Simulation summary

Ba3AgUS6 (R-3c) was studied in r2SCAN+rVV10, where its C11 equals 85.7 GPa, its C12 equals 36.4 GPa, its C13 equals 29.4 GPa, its C33 equals 84.0 GPa, its C44 equals 10.2 GPa and its C14 equals -4.0 GPa. Within r2SCAN, Al5Cu2Ba (Immm) is found to have a C44 of 53.3 GPa, a C55 of 59.2 GPa and a C66 of 74.8 GPa. Within r2SCAN+rVV10, C14H18O12S2Zn (P-1) is found to have a C24 of -3.1 GPa, a C25 of -3.4 GPa, a C26 of -2.1 GPa, a C34 of -14.8 GPa, a C35 of 7.4 GPa and a C36 of -0.5 GPa. In6La5Ba (P2/m) was studied in r2SCAN, where its C44 equals 34.9 GPa, its C55 equals 10.0 GPa, its C66 equals 35.3 GPa, its C15 equals 0.9 GPa, its C25 equals 1.5 GPa and its C35 equals -10.3 GPa. Within r2SCAN, Mg2As2O7·2H2O (P21/c) is found to have a C44 of 39.7 GPa, a C55 of 31.7 GPa, a C66 of 33.4 GPa, a C15 of -5.9 GPa, a C25 of -4.3 GPa and a C35 of -1.4 GPa. Er2MgGe2 (P4/mbm) was studied in r2SCAN, where its C11 equals 144 GPa, its C12 equals 45.4 GPa, its C13 equals 52.6 GPa, its C33 equals 152 GPa, its C44 equals 82.4 GPa and its C66 equals 74.1 GPa. Al9Y2Sr (R-3m) was studied in r2SCAN, where its C11 equals 136 GPa, its C12 equals 38.4 GPa, its C13 equals 42.7 GPa, its C33 equals 152 GPa, its C44 equals 33.2 GPa and its C14 equals -10.3 GPa. ordered LaIn2.5Ga0.5 (Amm2) was studied in r2SCAN, where its C44 equals 26.6 GPa, its C55 equals 44.2 GPa and its C66 equals 41.3 GPa. NiYSrO4 (I4mm) was studied in r2SCAN+U, where its C11 equals 287 GPa, its C12 equals 51.3 GPa, its C13 equals 111 GPa, its C33 equals 271 GPa, its C44 equals 88.9 GPa and its C66 equals 71.0 GPa. Within r2SCAN+rVV10, BiCaBS4 (C2/m) (remark: elastically unstable) is found to have a C46 of 4.6 GPa. PtFe5 (Cmmm) was studied in r2SCAN, where its C44 equals 40.8 GPa, its C55 equals 98.3 GPa and its C66 equals 116 GPa. Ce2H2BrCl3 (P3m1) was studied in r2SCAN+rVV10, where its C11 equals 96.1 GPa, its C12 equals 22.7 GPa, its C13 equals 8.5 GPa, its C33 equals 25.8 GPa, its C44 equals 7.4 GPa and its C14 equals -0.1 GPa. Within r2SCAN+rVV10, ordered Rb1.5K0.5AuAs (Pm) is found to have a C44 of 14.8 GPa, a C55 of 15.5 GPa, a C66 of 9.7 GPa, a C15 of -4.4 GPa, a C25 of 7.7 GPa and a C35 of 4.1 GPa. Y2AsS (R-3m) was studied in r2SCAN, where its C11 equals 163 GPa, its C12 equals 43.9 GPa, its C13 equals 59.3 GPa, its C33 equals 142 GPa, its C44 equals 75.6 GPa and its C14 equals 21.8 GPa. PuK2Cl5 (Pnma) was studied in r2SCAN+rVV10, where its C11 equals 34.2 GPa, its C12 equals 17.0 GPa, its C13 equals 11.7 GPa, its C22 equals 51.7 GPa, its C23 equals 20.9 GPa and its C33 equals 38.8 GPa. Within r2SCAN, Ti2Pt2AlSb (I-42d) is found to have a C11 of 221 GPa, a C12 of 118 GPa, a C13 of 115 GPa, a C33 of 217 GPa, a C44 of 78.0 GPa and a C66 of 76.6 GPa. Within r2SCAN, CaAuGa2 (Cmcm) is found to have a C44 of 49.9 GPa, a C55 of 60.5 GPa and a C66 of 37.1 GPa. Within r2SCAN+U, V2ZrMgO6 (P1) is found to have a C24 of 4.1 GPa, a C25 of 5.7 GPa, a C26 of -6.6 GPa, a C34 of 3.5 GPa, a C35 of 2.7 GPa and a C36 of 0.0 GPa. FeNa4O3 (Cc) was studied in r2SCAN+U, where its C44 equals 21.6 GPa, its C55 equals 25.7 GPa, its C66 equals 25.3 GPa, its C15 equals 12.1 GPa, its C25 equals 3.1 GPa and its C35 equals -0.7 GPa. Li3BP2O8 (P-1) was studied in r2SCAN, where its C45 equals -6.2 GPa, its C46 equals 5.0 GPa and its C56 equals -0.8 GPa. Within r2SCAN+U+rVV10, CrYF6 (C2/m) (remark: elastically unstable) is found to have a C44 of 13.8 GPa, a C55 of 108 GPa, a C66 of 8.0 GPa, a C15 of -19.3 GPa, a C25 of 33.5 GPa and a C35 of 4.1 GPa. CaZnIn3 (I4mm) was studied in r2SCAN, where its C11 equals 81.4 GPa, its C12 equals 35.2 GPa, its C13 equals 26.4 GPa, its C33 equals 116 GPa, its C44 equals 28.1 GPa and its C66 equals 23.2 GPa. Within r2SCAN, In4Sn3O12 (P1) is found to have a C24 of 8.0 GPa, a C25 of -15.1 GPa, a C26 of 4.4 GPa, a C34 of 2.6 GPa, a C35 of 19.5 GPa and a C36 of -19.3 GPa. Ti6PtAl2 (P-62m) was studied in r2SCAN, where its C11 equals 226 GPa, its C12 equals 110 GPa, its C13 equals 79.6 GPa, its C33 equals 207 GPa and its C44 equals 75.8 GPa. Within r2SCAN, AgTi4P6O24 (P-1) is found to have a C45 of -10.8 GPa, a C46 of -0.4 GPa and a C56 of 11.5 GPa. Within r2SCAN+rVV10, PdGeO4 (C2/m) is found to have a C46 of -19.7 GPa. In3Pd2Mg4 (C2/m) was studied in r2SCAN, where its C44 equals 46.0 GPa, its C55 equals 18.8 GPa, its C66 equals 38.3 GPa, its C15 equals -10.1 GPa, its C25 equals -0.9 GPa and its C35 equals -12.5 GPa. Within r2SCAN, GaPt6Y2 (C2/m) is found to have a C46 of -0.3 GPa. K3Eu(PO4)2 (P21/m) was studied in r2SCAN, where its C11 equals 92.6 GPa, its C12 equals 24.3 GPa, its C13 equals 31.7 GPa, its C22 equals 107 GPa, its C23 equals 35.3 GPa and its C33 equals 139 GPa. NiCaC2 (Amm2) was studied in r2SCAN, where its C11 equals 151 GPa, its C12 equals 44.8 GPa, its C13 equals 53.9 GPa, its C22 equals 331 GPa, its C23 equals 107 GPa and its C33 equals 276 GPa. Within r2SCAN, Ti2CP (P63/mmc) is found to have a C11 of 307 GPa, a C12 of 111 GPa, a C13 of 138 GPa, a C33 of 377 GPa and a C44 of 178 GPa. Within r2SCAN+rVV10, C14H18N2O (P-1) is found to have a C44 of 4.1 GPa, a C55 of 6.3 GPa, a C66 of 8.2 GPa, a C14 of -0.6 GPa, a C15 of 1.5 GPa and a C16 of -4.6 GPa.